When Pd substituting for one Si atom at a depth of 0.4 Å in Sc-terminated ScSi(010) (c < a < b setting) is calculated with r2SCAN+rVV10 on rescaled rev-vdW-DF2 geometries (remark: the same calculation in rev-vdW-DF2 missed its lab check on pure metals; reference state: run without spin, though it may be magnetic), the energy of segregation from the corresponding site 5.4 Å deep to this site (negative if favorable) is -0.21 eV.
When SiMe4 adsorbed on chlorinated rutile TiO2(110), with 2.6 terminal Cl and 2.6 bridging Cl per nm² (coverage 0.87 per nm², reacted: split into SiC2H6 (on Cl and O) and C2H6 (unbound), 2 Si-C bonds opened and 1 C-C bond formed) is calculated with ωB97M-V//r2SCAN+rVV10 (remark: not checked against measurements; depends on the slab's thickness; other products may be lower), the energy of reactive adsorption from the gas phase, negative for exothermic adsorption is -0.50 eV.
When the Ta–H complex (Ta<sub>Zr</sub>–H<sub>i</sub>) in monoclinic ZrO<sub>2</sub> (#14) (charge -1, C1 symmetry, local vibrational mode: the highest of 3, mainly a stretch of Ta-H) is calculated with DFT (r2SCAN), the mode frequency (harmonic) is 1731 cm^-1 and the ω<sub>harm</sub> (defect H → D) is 1232 cm^-1.
When the reaction ZrCpCl3* → ZrCl3* + (Cp)* on Al-terminated D023-ZrAl3(110) is calculated with r2SCAN+rVV10//rev-vdW-DF2 (remark: this method puts whole depositions too far uphill), the reaction energy E<sub>rxn</sub>, non-interacting separate adsorbates is 0.59 eV.
We ran r2SCAN+rVV10 on a bilayer of MoSiGeN4 (N-Ge-N-Mo-N-Si-N from the bottom) on WSi2N4 with its upper layer shifted 1/6 of the cell's long diagonal from AbBcBbA AcCbCcA stacking (sites lettered from the bottom, anions in capitals, strained to a common lattice, AbBcBbA BaAcAaB is at 1/3) (remark: not checked against measurements) and found that its stacking energy relative to AbBcBbA BaAcAaB is 55.05 meV per unit cell, its interlayer gap Δz between the interfacial atomic planes is 3.154 Å and its Δφ (electrostatic potential in vacuum, above minus below) is 578.4 mV.
When zinc blende ZnO co-doped with 16.7% Na and 16.7% Y on the cation sites (cell and ions relaxed to zero stress, single Zn<sub>32</sub>Na<sub>8</sub>Y<sub>8</sub>O<sub>48</sub> SQS cell) is calculated with r2SCAN+rVV10 (remark: not checked against measurements), the cell length a is 4.700 Å.
We ran HSE06 ΔSCF on r2SCAN+rVV10 geometries on a C atom (in C2H5S; bonded to 2 H, C and S) of reacted EtSH (split into C2H5S (on Y) and H (on O)) on bare (111) slab of bixbyite-phase Y<sub>2</sub>O<sub>3</sub> (coverage = 0.52/nm2) (remark: not checked against measurements; other products may be lower) and found that its core-level binding-energy shift of C 1s with respect to C bonded to 2 H, C and S in EtSH vapor is -1.33 eV.
We ran hybrid DFT (HSE06) on interstitial Cl (Cl<sub>i</sub>) in ordered AlSb<sub>0.125</sub>As<sub>0.875</sub> (#216) (alloy with an ordered atomic arrangement) (remark: a lower state may be missing; this method missed its lab check) and found that its max. stable charge state q is 1 e and its lowest charge state that is stable is -1 e.
We ran rev-vdW-DF2 on CH3CHOH adsorbed on Ru(0001) precovered with 1.9 (Cp) per nm² (1.59 nm² cell) and found that its nearest surface Ru distance from adsorbate C is 2.14 Å, its nearest surface Ru distance from adsorbate O is 2.26 Å, its maximum C-H bond length within the adsorbate is 1.11 Å, its intramolecular C–C bond length of the adsorbed species is 1.52 Å, its C–O bond distance in the adsorbate is 1.49 Å and its O–H bond distance in the adsorbate is 0.99 Å.
When the band of the antisymmetric Si-C stretch of CH3 bonded to Si (mixed with the rock of CH3 bonded to Si; one mode per cell) at the reacting site after the step O-H* + SiMe3(NMe2) → O-SiMe3* + HNMe2 on hydroxylated bixbyite In2O3(111), with 3.4 bridging OH per nm² (1.8 nm² cell) is calculated with r2SCAN+rVV10 (remark: noisy force constants; the product may have lower forms), the Cartesian force constant of the bonded pair projected onto the bond axis is 14.6 eV/Å² and the fraction of the band's vibrational character from the assigned motion is 56 %.
We ran rev-vdW-DF2 on PF<sub>3</sub> on Al-terminated Ni<sub>2</sub>Al<sub>3</sub>(10-11) (remark: an adsorbate has partly split; some starts fell apart, so it may be short-lived) and found that its nearest surface Al distance from adsorbate F is 1.78 Å, its nearest surface Al distance from adsorbate P is 2.61 Å and its maximum F-P bond length within the adsorbate is 2.17 Å.
When a C atom (in CH3; bonded to 3 H, and to Si of the surface) of reacted AlMe3 (split into C2H6Al (on Si) and CH3 (on Si)) on bare 2×2 adatom–rest-atom reconstructed (111) face of Si (coverage = 0.65/nm2) is calculated with PBEsol ΔSCF on r2SCAN+rVV10 geometries (remark: not checked against measurements; the real surface's full reconstruction is left out; other products may be lower), the shift in C 1s binding energy from that of C bonded to 3 H and Al in gaseous trimethylaluminum (TMA) is -0.94 eV.
We ran HSE06-D3//r2SCAN+rVV10 on RuO<sub>4</sub> adsorbed on the hydroxylated (110) surface of rutile SnO<sub>2</sub> carrying 4.7 terminal and 4.7 bridging OH per nm² (molecular adsorption, coverage 0.78 nm⁻²) (remark: not checked against measurements; depends on the slab's thickness) and found that its E<sub>ad</sub> (negative values indicate attraction to the surface) is -0.52 eV.
When an interstitial F atom beneath the Ir(100) surface (1.7 × 10¹⁴ F atoms/cm², most stable position in the 2.15–4.3 Å depth range) is calculated with rev-vdW-DF2 (remark: the real surface reconstructs, unlike this one), the largest atomic displacement in the host lattice is 0.54 Å and the host-lattice distortion energy E<sub>dist</sub> is 3.72 eV.
When Rh on Si's site in 3C-SiC (F-43m) (3C polytype, charge -1, spin 1, about Cs symmetry) is calculated with DD-PBE0 on HSE06 geometries (remark: the ground state is unsure), the N↑ − N↓ summed over all C atoms is 0.76 electrons, the N↑ − N↓ summed over all Rh atoms is 0.52 electrons and the N↑ − N↓ summed over all Si atoms is 0.72 electrons.
When Ru replacing Si (Ru<sub>Si</sub>) in Si<sub>2</sub>CN<sub>4</sub> (#41) is calculated with G0W0@r2SCAN + r2SCAN relaxation energies (remark: less sure for a partly filled d or f shell; the host's gap may be too narrow; not converged with the cell's size; not checked against measurements), the charge-state transition level (+/0) referenced to the VBM is 2.00 eV and the acceptor ionization energy (0/-) is 3.41 eV.
When P<sub>i</sub> migration in Ti (#194) (P adjacent to 6 Ti at the highest saddle of the three-dimensional diffusion path, with host Ti shifted out of lattice positions) is calculated with DFT (r2SCAN), the shortest phosphorus-titanium distance is 2.27 Å, the P–vacancy distance (vacancy on the nearest ideal Ti site) is 1.50 Å and the P jump distance is 1.35 Å.
We ran r2SCAN+rVV10 on a loss peak (mostly the O-H stretch of weakly hydrogen-bonded OH bonded to Si; the higher in wavenumber of 2 such) in the infrared difference spectrum (after less before, reacting groups only, field normal to the surface, 20 cm-1 line width) of the step O-H* + Hf(MeCp)2Me(OMe) → O-Hf(MeCp)Me(OMe)* + MeCpH on hydroxylated (101) face of α-cristobalite SiO<sub>2</sub> with 4.9 OH nm⁻² present as single silanols (slab model with a cell area of 1.6 nm²) (remark: such values missed their lab check in r2SCAN+rVV10; the product may have lower forms) and found that its harmonic normal-mode frequency is 3773 cm^-1.
When the gas-phase dissociation Y(NH2)(OiPr)2 → Y(NH2)(OiPr) + OiPr is calculated with r2SCAN-D4//ωB97X-D3(BJ) (remark: not checked against measurements), the BDE(0 K) is 4.67 eV.
When gaseous GeMe(OMe)2 (name: dimethoxo(methyl)germanium) is calculated with binary-encounter-Bethe (BEB) theory on G0W0 levels//ωB97X-D3(BJ) (remark: not checked against measurements), the total ionisation cross section σ<sub>ion</sub> for 10 eV electrons is 0.200 Å², the total ionisation cross section σ<sub>ion</sub> for 12 eV electrons is 0.740 Å², the total ionisation cross section σ<sub>ion</sub> for 15 eV electrons is 2.17 Å², the total ionisation cross section σ<sub>ion</sub> for 20 eV electrons is 5.73 Å², the total ionisation cross section σ<sub>ion</sub> for 30 eV electrons is 11.0 Å² and the total ionisation cross section σ<sub>ion</sub> for 50 eV electrons is 15.4 Å².
When the reaction BH3 → BH2* + H* (dissociative adsorption) on clean Cu(111) (0.88 nm² simulation cell) is calculated with RPBE//r2SCAN+rVV10 (remark: r2SCAN+rVV10 missed its lab check on barriers), the activation energy with respect to the adsorbed reactant is 0.58 eV, the transition-state energy relative to the separated reactants is -0.22 eV and the activation energy of the reverse reaction is 0.12 eV.
When an O atom (bonded to 2 In and 2 Zn at 1.98 to 2.21 Å) in amorphous In-Zn oxide (In:Zn = 1:5) (defect-free, quenched sample 5) is calculated with r2SCAN with semicore states (remark: such values missed their lab check; a learned potential made the glass), the oxygen-17 quadrupolar coupling C_Q is 1.82 MHz.
When a C atom (in C4H13N2Si; bonded to 3 H and C; one of 2 alike) of the adsorbed product of the step N-SiH2(NEt2)* + NH2 → N-SiH(NH2)(NEt2)* + H (earlier: SiH2(NEt2)2 binds at N-H and loses NEt2 as HNEt2) on β-Si3N4(0001) with 6.0 NH2 and 6.0 NH per nm² (coverage 0.67 per nm²) is calculated with r2SCAN ΔSCF on r2SCAN+rVV10 geometries (remark: not checked against measurements; the product may have lower forms), the shift in C 1s core-electron binding energy from that of C bonded to 3 H and C in gas-phase SiH2(NEt2)2 is -0.96 eV, the initial-state part of the C 1s shift (relative to C bonded to 3 H and C in gaseous SiH2(NEt2)2) is -0.28 eV and the final-state (screening) part of the C 1s shift (relative to C bonded to 3 H and C in gaseous SiH2(NEt2)2) is -0.68 eV.
We ran RPBE//r2SCAN+rVV10 on the reaction Ga* + F* + NH3(g) → Ga(NH2)* + HF(g) at a top Ga atom (originally bonded to 3 F and 2 O) on fluorinated β-Ga<sub>2</sub>O<sub>3</sub>(010) with 11.6×10¹⁴ F/cm² (in-plane supercell area: 1.37 nm2) (remark: not checked against measurements; the surface is metastable, as it has a lower form) and found that its reaction energy of ligand uptake is -0.39 eV.